Relaxed structures from a DFT study of BF adsorbed on Ir(100)

They can include metastable forms and reference structures, such as a clean host or a free molecule. Learned potentials proposed many of the starting structures, and made any amorphous part.

A slab (BFIr80), relaxed in rev-vdW-DF2 with the first 48 atoms held:
82
Lattice="10.9144 0 0 0 10.9144 0 0 0 22.5" pbc="T T F"
Ir 0 0 6
Ir 2.729 0 6
Ir 5.457 0 6
Ir 8.186 0 6
Ir 0 2.729 6
Ir 2.729 2.729 6
Ir 5.457 2.729 6
Ir 8.186 2.729 6
Ir 0 5.457 6
Ir 2.729 5.457 6
Ir 5.457 5.457 6
Ir 8.186 5.457 6
Ir 0 8.186 6
Ir 2.729 8.186 6
Ir 5.457 8.186 6
Ir 8.186 8.186 6
Ir 1.364 1.364 7.929
Ir 4.093 1.364 7.929
Ir 6.822 1.364 7.929
Ir 9.55 1.364 7.929
Ir 1.364 4.093 7.929
Ir 4.093 4.093 7.929
Ir 6.822 4.093 7.929
Ir 9.55 4.093 7.929
Ir 1.364 6.822 7.929
Ir 4.093 6.822 7.929
Ir 6.822 6.822 7.929
Ir 9.55 6.822 7.929
Ir 1.364 9.55 7.929
Ir 4.093 9.55 7.929
Ir 6.822 9.55 7.929
Ir 9.55 9.55 7.929
Ir 0 0 9.859
Ir 2.729 0 9.859
Ir 5.457 0 9.859
Ir 8.186 0 9.859
Ir 0 2.729 9.859
Ir 2.729 2.729 9.859
Ir 5.457 2.729 9.859
Ir 8.186 2.729 9.859
Ir 0 5.457 9.859
Ir 2.729 5.457 9.859
Ir 5.457 5.457 9.859
Ir 8.186 5.457 9.859
Ir 0 8.186 9.859
Ir 2.729 8.186 9.859
Ir 5.457 8.186 9.859
Ir 8.186 8.186 9.859
Ir 1.364 1.364 11.822
Ir 4.1 1.372 11.811
Ir 6.821 1.361 11.825
Ir 9.542 1.372 11.812
Ir 1.364 4.093 11.828
Ir 4.089 4.093 11.825
Ir 6.821 4.093 11.817
Ir 9.553 4.093 11.825
Ir 1.364 6.822 11.822
Ir 4.1 6.814 11.812
Ir 6.821 6.826 11.825
Ir 9.542 6.814 11.811
Ir 1.363 9.55 11.786
Ir 4.092 9.551 11.823
Ir 6.821 9.55 11.828
Ir 9.55 9.55 11.822
Ir 5.451 0.002 13.641
Ir 8.191 0.002 13.641
Ir 2.73 2.723 13.641
Ir 5.456 2.728 13.64
Ir 8.187 2.728 13.64
Ir 10.913 2.723 13.641
Ir 2.73 5.463 13.641
Ir 5.456 5.458 13.64
Ir 8.187 5.458 13.64
Ir 10.913 5.464 13.641
Ir 5.452 8.185 13.641
Ir 8.192 8.184 13.641
Ir 0.016 8.202 13.672
Ir 2.714 8.201 13.673
Ir 0.015 10.899 13.672
Ir 2.713 10.899 13.672
B 1.365 9.551 14.896
F 1.362 9.55 16.23

A slab (BFIr80), relaxed in rev-vdW-DF2 with the first 48 atoms held:
82
Lattice="10.9144 0 0 0 10.9144 0 0 0 22.5" pbc="T T F"
Ir 0 0 6
Ir 2.729 0 6
Ir 5.457 0 6
Ir 8.186 0 6
Ir 0 2.729 6
Ir 2.729 2.729 6
Ir 5.457 2.729 6
Ir 8.186 2.729 6
Ir 0 5.457 6
Ir 2.729 5.457 6
Ir 5.457 5.457 6
Ir 8.186 5.457 6
Ir 0 8.186 6
Ir 2.729 8.186 6
Ir 5.457 8.186 6
Ir 8.186 8.186 6
Ir 1.364 1.364 7.929
Ir 4.093 1.364 7.929
Ir 6.822 1.364 7.929
Ir 9.55 1.364 7.929
Ir 1.364 4.093 7.929
Ir 4.093 4.093 7.929
Ir 6.822 4.093 7.929
Ir 9.55 4.093 7.929
Ir 1.364 6.822 7.929
Ir 4.093 6.822 7.929
Ir 6.822 6.822 7.929
Ir 9.55 6.822 7.929
Ir 1.364 9.55 7.929
Ir 4.093 9.55 7.929
Ir 6.822 9.55 7.929
Ir 9.55 9.55 7.929
Ir 0 0 9.859
Ir 2.729 0 9.859
Ir 5.457 0 9.859
Ir 8.186 0 9.859
Ir 0 2.729 9.859
Ir 2.729 2.729 9.859
Ir 5.457 2.729 9.859
Ir 8.186 2.729 9.859
Ir 0 5.457 9.859
Ir 2.729 5.457 9.859
Ir 5.457 5.457 9.859
Ir 8.186 5.457 9.859
Ir 0 8.186 9.859
Ir 2.729 8.186 9.859
Ir 5.457 8.186 9.859
Ir 8.186 8.186 9.859
Ir 1.364 1.364 11.822
Ir 4.093 1.364 11.827
Ir 6.822 1.364 11.822
Ir 9.55 1.364 11.787
Ir 1.372 4.101 11.811
Ir 4.093 4.089 11.825
Ir 6.814 4.101 11.811
Ir 9.55 4.092 11.822
Ir 1.361 6.822 11.825
Ir 4.093 6.822 11.816
Ir 6.825 6.822 11.825
Ir 9.55 6.822 11.827
Ir 1.372 9.543 11.811
Ir 6.814 9.543 11.811
Ir 4.093 9.554 11.825
Ir 9.55 9.551 11.822
Ir 2.723 2.73 13.64
Ir 5.463 2.73 13.64
Ir 0.001 5.451 13.64
Ir 2.728 5.456 13.64
Ir 5.458 5.456 13.64
Ir 8.185 5.451 13.64
Ir 0.001 8.191 13.64
Ir 2.728 8.187 13.64
Ir 5.458 8.187 13.64
Ir 8.184 8.191 13.64
Ir 2.723 10.913 13.64
Ir 5.463 10.913 13.64
Ir 8.201 0.015 13.672
Ir 10.899 0.015 13.672
Ir 8.201 2.713 13.672
Ir 10.899 2.713 13.672
B 9.55 1.365 14.896
F 9.55 1.366 16.23
